Relaxed structures from a DFT study of Pd on Ti's site in TiO2 (P42/mnm)

They can include metastable forms, forms that only their symmetry keeps from distorting, and reference structures, such as a clean host or a free molecule. Many lattices were held, and may come from another functional. Learned potentials proposed many of the starting structures, and made any amorphous part.

A supercell with the defect (96 O, 1 Pd and 47 Ti atoms), relaxed in r2SCAN:
144
Lattice="0 9.1924 8.8595 9.1924 0 -8.8595 0 9.1924 -8.8595" pbc="T T T"
O 7.79 7.791 -14.758
Ti 9.188 9.185 -14.756
O 8.292 5.495 -13.288
Ti 6.894 6.891 -13.281
O 5.494 8.293 -13.289
O 8.292 10.091 -13.282
Ti 6.892 11.486 -13.289
O 7.792 7.793 -11.81
Ti 4.585 9.178 -11.812
O 5.994 10.592 -11.812
O 7.792 12.39 -11.811
O 8.291 5.494 -10.335
Ti 6.895 6.893 -10.331
O 5.493 8.291 -10.334
O 3.699 10.091 -10.338
O 8.292 10.092 -10.334
Ti 6.892 11.485 -10.345
O 5.494 12.89 -10.333
O 8.293 14.686 -10.339
O 7.795 3.192 -8.859
Ti 4.595 4.597 -8.858
O 5.993 5.994 -8.86
O 3.191 7.796 -8.859
O 7.792 7.793 -8.859
Ti 4.605 9.205 -8.858
Ti 9.191 9.192 -8.859
O 5.994 10.591 -8.86
O 7.792 12.391 -8.86
Ti 9.171 13.784 -8.856
Ti 6.889 2.301 -7.395
O 5.493 3.698 -7.383
O 3.698 5.494 -7.383
O 8.291 5.494 -7.384
Ti 2.306 6.889 -7.389
Ti 6.892 6.893 -7.381
O 5.493 8.292 -7.384
O 3.698 10.091 -7.381
O 8.292 10.092 -7.385
Ti 2.288 11.486 -7.369
Ti 6.897 11.491 -7.376
O 5.494 12.89 -7.386
O 8.292 14.686 -7.38
Ti 6.881 16.093 -7.369
O 8.281 0.911 -7.338
O 0.911 8.281 -7.339
O 5.994 1.399 -5.905
O 3.198 3.199 -5.909
O 7.792 3.198 -5.904
Ti 4.599 4.595 -5.903
Ti 9.18 4.588 -5.905
O 1.399 5.995 -5.903
O 5.993 5.994 -5.908
O 3.197 7.793 -5.903
O 7.792 7.794 -5.909
Ti 4.588 9.191 -5.907
O 1.4 10.593 -5.899
O 5.994 10.593 -5.908
O 3.196 12.389 -5.906
O 7.792 12.39 -5.908
Ti 4.592 13.784 -5.909
O 5.994 15.187 -5.905
O 3.697 0.899 -4.43
Ti 2.299 2.303 -4.432
O 0.899 3.698 -4.43
O 5.494 3.698 -4.428
O 3.698 5.494 -4.428
O 8.292 5.495 -4.43
Ti 2.3 6.892 -4.426
Ti 6.896 6.897 -4.431
O 0.899 8.292 -4.421
O 5.494 8.294 -4.43
O 3.696 10.092 -4.429
O 8.292 10.093 -4.438
Ti 2.293 11.491 -4.423
Ti 6.891 11.491 -4.43
O 0.898 12.89 -4.429
O 5.493 12.891 -4.431
O 3.696 14.687 -4.431
O 3.197 3.198 -2.954
Ti 0 4.591 -2.952
O 1.399 5.995 -2.951
O 5.995 5.996 -2.954
O 3.197 7.793 -2.951
O 7.79 7.792 -2.961
Ti 4.602 9.198 -2.954
O 1.398 10.592 -2.95
O 5.994 10.593 -2.955
O 3.198 12.391 -2.951
O 7.792 12.39 -2.955
Ti 4.591 13.793 -2.958
O 1.398 15.187 -2.956
O 5.993 15.186 -2.951
O 3.196 16.985 -2.955
Ti 4.601 4.601 -2.95
Ti 0 9.192 -2.95
Ti 0.001 13.792 -2.95
Ti 2.303 2.297 -1.485
O 0.899 3.699 -1.478
O 3.698 5.495 -1.474
Ti 2.299 6.898 -1.478
Ti 6.897 6.905 -1.485
O 0.899 8.293 -1.474
O 5.493 8.295 -1.478
O 3.697 10.094 -1.475
O 8.279 10.104 -1.52
Ti 2.295 11.497 -1.472
Ti 6.886 11.506 -1.468
O 0.899 12.891 -1.475
O 5.493 12.891 -1.476
O 3.697 14.687 -1.476
Ti 2.3 16.079 -1.46
O 0.91 17.473 -1.521
Pd -0.001 0 0
O 1.396 1.396 -0.001
O 3.186 3.186 0
Ti 0.015 4.607 0
Ti 4.596 4.595 0
O 1.399 5.994 0
O 6.006 6.007 -0.001
O 3.198 7.794 0.001
O 7.795 7.796 0
Ti 4.583 9.189 -0.002
O 1.398 10.592 0
O 6 10.589 0
O 3.197 12.391 0
O 1.395 15.194 0
O 0.897 3.699 1.479
O 3.697 5.494 1.473
Ti 2.298 6.896 1.489
O 0.899 8.293 1.474
O 5.492 8.294 1.479
O 3.697 10.094 1.475
Ti 2.293 11.493 1.478
O 0.899 12.892 1.476
O 1.399 5.995 2.952
O 3.197 7.793 2.952
Ti 0.001 9.193 2.952
Ti 4.597 9.199 2.956
O 1.398 10.592 2.95
Ti 0.002 13.798 2.952
Ti 2.288 6.893 4.433
O 0.898 8.293 4.422
Ti 0.001 9.202 5.9
O 1.401 10.594 5.898
